Simulation summary

Calculations on Y2MnFeGe2C in No. 8 with DFT-r2SCAN yield an elastic tensor component C44 of 88.2 GPa, an elastic tensor component C55 of 63.3 GPa, an elastic tensor component C66 of 60.9 GPa, an elastic tensor component C15 of 7.8 GPa, an elastic tensor component C25 of 7.9 GPa and an elastic tensor component C35 of -21.6 GPa.

Calculations on Rb2TiSe2S in No. 2 with r2SCAN+rVV10 yield a band gap pressure coefficient of -34.8 meV/GPa, a computed ∂E_g/∂(ln V) of 0.62 eV, a computed slope of the minimum direct gap vs. ln(V/V_0) of 0.57 eV and a bulk modulus (K) of 17.7 GPa.

With DFT-r2SCAN, we obtain for Hf4SnSiC2 in No. 187 an occupation n_5d per Hf atom of 3.0, an occupation n_5s per Sn atom of 1.4, a DOS-weighted average of E − E_F over occupied Sn 5s states of -7.86 eV, an occupation n_5p per Sn atom of 2.7, a DOS-weighted average of E − E_F over occupied Sn 5p states of -3.42 eV and an occupation n_3p per Si atom of 2.8.

With DFT-r2SCAN, we obtain for Mg4Ir2AlSi in No. 187 (remark: metallic, and in good metals electrons carry most of the heat) a bulk-to-shear modulus ratio of 1.82, a compressional wave velocity of 5.34 km/s, a shear wave velocity of 3.01 km/s, a Debye velocity of 3.35 km/s, a Debye characteristic temperature of 387 K and a lower limit of lattice thermal conductivity of 0.95 W/(m K).

Calculations on Pd3Pt2Cu6 in No. 166 with DFT-r2SCAN yield a ρλ along the worst axis of 20.4 ×10⁻¹⁶ Ω m².

With DFT-r2SCAN, we obtain for SrTi2N3 in No. 71 a cell volume per atom of 12.5 Å^3/atom.

Calculations on Zr3Nb in Cmcm with DFT-r2SCAN yield an average QTAIM charge of Zr of 0.49 e and an average QTAIM charge of Nb of -1.48 e.

Calculations on CrPTeS3 in C2/m with r2SCAN+rVV10 yield a mean atoms-in-molecules (AIM) basin volume for Cr of 10.5 Å³, a mean atoms-in-molecules (AIM) basin volume for P of 12.6 Å³, a mean atoms-in-molecules (AIM) basin volume for Te of 33.9 Å³ and a mean atoms-in-molecules (AIM) basin volume for S of 27.6 Å³.

With r2SCAN+U+rVV10, we obtain for Cs3NiBr5 in No. 12 a saturation magnetisation μ_0M_s of 0.069 T.

Calculations on IrAuSn4 in P4/mmm with DFT-r2SCAN yield a bulk modulus of 96 GPa.

Calculations on SnSiSe3 in No. 162 with r2SCAN+rVV10 yield an imaginary part of the dielectric constant due to interband transitions at 0.5 eV of 12, an imaginary part of the dielectric constant due to interband transitions at 0.75 eV of 5.2, an imaginary part of the dielectric constant due to interband transitions at 1 eV of 0.08, an imaginary part of the dielectric constant due to interband transitions at 1.25 eV of 0.39, an imaginary part of the dielectric constant due to interband transitions at 1.5 eV of 1.3 and an imaginary part of the dielectric constant due to interband transitions at 2 eV of 5.2.

With DFT-r2SCAN, we obtain for VRh6Ir in P4/mmm a V_zz(V) of -0.82 ×10²¹ V/m², an EFG asymmetry (V) of 0.00, a modulus of the vanadium nuclear quadrupole coupling e²Qq/h of 1.03 MHz and a V NQR frequency ν_NQR (highest line) of 0.221 MHz.